Simulation summary

Sc2SbBi in Pbcm, no. 57, (0 1 0) facet, 10.8 Å film by N12 → N(E) within ~0.2 eV of E_F 0.259 states/eV per atom
La2Pd6Zn in P-3m1, no. 164, (0001) facet, 11.7 Å film by r2SCAN+SOC → N(E) within ~0.2 eV of E_F 0.171 states/eV per atom
Sc2SbTe in R-3m, no. 166, (11-20) facet, 6.2 Å film by HSE → N(E) within ~0.2 eV of E_F 0.385 states/eV per atom
Fe2Co3, (0001) film, about 10 Å thick ({111} on the underlying cubic axes), with Ni for the outermost Fe by GGA-PBEsol → N(E) within ~0.2 eV of E_F 1.158 states/eV per atom, spin polarization P close to the Fermi level -72.87 %, maximum local spin moment 1.756 μ_B
NaCrF6 in Fm-3m by r2SCAN+rVV10 (remark: doubtful: the run may have ended in a false, metastable or unconverged electronic or spin state) → N(E) within ~0.2 eV of E_F 0.958 states/eV per atom
Ru3PtGa4 in R-3m, no. 166, (10-10) facet, 4.9 Å film by HSE → N(E) within ~0.2 eV of E_F 0.465 states/eV per atom
Mn2Pt5Zn in Pbam, no. 55, (1 0 0) facet, 10.9 Å film by HSE → N(E) within ~0.2 eV of E_F 0.355 states/eV per atom, spin polarization P close to the Fermi level -20.49 %, maximum local spin moment 4.490 μ_B
CaCu3 in R-3m, no. 166 by GGA-PBEsol → N(E) within ~0.2 eV of E_F 0.405 states/eV per atom, ⟨v_F⟩ 7.241 10⁵ m/s
LaZrCu in Cmcm, (100) surface, 10.1 Å film by vdW-DF → N(E) within ~0.2 eV of E_F 1.108 states/eV per atom
TiF (titanium monofluoride) in R-3m, no. 166 by HISS → N(E) within ~0.2 eV of E_F 0.233 states/eV per atom, ⟨v_F⟩ 1.414 10⁵ m/s
Rh2Pt in P-3m1, no. 164, (0001) facet, 6.6 Å film by r²SCAN → N(E) within ~0.2 eV of E_F 1.982 states/eV per atom
Mg6Pd2Zn in P-3m1, no. 164, (11-20) facet, 4.6 Å film by HSE (remark: doubtful) → N(E) within ~0.2 eV of E_F 0.439 states/eV per atom